Simulation summary

interstitial H at the coincidence interface of Si-terminated CoSi2(111) with N-terminated wurtzite AlN(000-1), area per solute 1.10 nm², supercell with 9:13 surface cells, rotation angle 13.9°, in-plane strains in AlN of 0.7% and 0.7%; RPBE (remark: not checked against measurements; an idealized interface, with no sites tried inside the AlN); E_seg,min (bulk interstitial reference in CoSi2, negative = bound): -1.29 eV
the gas-phase reaction Zr(vinyl)(OMe)3 → ZrH(OMe)3 + C2H2; PBE0-D3(BJ) (remark: not checked against measurements); ΔH_298K for the reaction: 195.8 kJ mol⁻¹; reaction entropy ΔS_r (298 K, 1 bar): 132 J/(mol K)